Within HSE06 hybrid DFT, a Cl–Si defect pair (Cl_{C}–Si_{C}) in 4H-silicon carbide (space group P6₃mc, #186) (4H polytype, charge +2, spin 1/2, on the hexagonal site of C and the quasi-cubic site of C, about Cs symmetry, nucleus: Cl with 4 Si at 2.23 to 2.54 Å, part of the defect, 2.54 Å from the atom with the most spin) (remark: the isotropic part lacks core polarization; in a test radical the isotropic part was over 25% off the all-electron value) is found to have a ³⁵Cl isotropic HFCC of 66.4 MHz and an axial part b of the chlorine-35 hyperfine interaction (where A∥ = a + 2b) of 1.49 MHz.